First-principles data

gas-phase reaction Bi(OEt)3 + H2O → Bi(OH)(OEt)2 + EtOH
functional: ωB97M(2)//PBE0-D3(BJ)
remark: not checked against measurements; the barrier from the reactants' complex may be much higher
single-step enthalpy barrier at 298 K from separated reactants: 17.3 kJ/mol

Zn/O co-substituted B1-Al0.75Sc0.25N (Zn on 8.33% of cation sites, O on 8.33% of anion sites), σ = 0, single SQS configuration, Al32Sc12Zn4N44O4
functional: r2SCAN meta-GGA
remark: not checked against measurements
a-axis length: 4.195 Å

Ti segregated at the Σ7 (321)[-111] symmetric tilt grain boundary in fcc Cu, 1 solute atom per 0.96 nm²
functional: r2SCAN meta-GGA
remark: not checked against measurements
surface segregation energy from a substitutional site in bulk Cu, solute at its most stable site on either fracture surface (negative if bound): -0.34 eV

gaseous BaO, name: barium monoxide
functional: ωB97M-V//ωB97X-D3(BJ)
O 2p component of the MO emptied upon vertical ionization: 74 %
Ba 5p component of the MO emptied upon vertical ionization: 7 %
contribution from outside the free atoms' occupied shells to the orbital emptied by vertical ionisation: 17 %
r_rms (ionized orbital, vertical ionization): 1.5 Å